First-principles data

With DFT (PBE), we obtain for Cu3Au-type PdCu3 a density of 9.520 g/cm³, a mean distance to the nearest neighbour of 2.636 Å, a lattice constant a of 3.728 Å and a mean distance from the Pd site to its 12 nearest neighbours of 2.636 Å. Experimentally, it has a = 3.662 Å (α', ordered Cu3Au type).